Calculated properties

According to PBEsol, Pb2Cd2SeTe3 (No. 25) has an E_f of -0.3 eV atom⁻¹.